Q: What does TM give for SrO (P63/mmc) (started as P63/mmc)?
A: The energy relative to the rock-salt phase is 111.8 meV per atom.

Q: What does WC give for BaO (P63/mmc) (started as wurtzite) (remark: doubtful: it includes the strain energy of another functional's geometry)?
A: The energy relative to the rock-salt phase is 30.12 meV per atom.